First-principles data

formula	case	method	remark	orders of magnitude in uptake-rate ratio, NiSi(010) over HfO2, at 250 °C	orders of magnitude in uptake-rate ratio, NiSi(010) over HfO2, at 400 °C	orders of magnitude in uptake-rate ratio, NiSi(010) over HfO2, at 550 °C
bare NiSi(010), in the setting Pnma, whose b is the shortest axis versus amorphous HfO2 with 6.7 OH per nm²	initial uptake of MoO2Cl2 with no inhibitor, precursor at 10 Pa	transition-state theory on r2SCAN+rVV10 (no better than guessing on published processes)	this method missed its lab check on sticking probabilities; first steps on ideal surfaces, not a film's selectivity; one patch of a glass that a learned potential made; the slab has a lower form; this approach missed its lab check on selectivity; uptake on NiSi(010) may be too high	0.0	0.0	0.0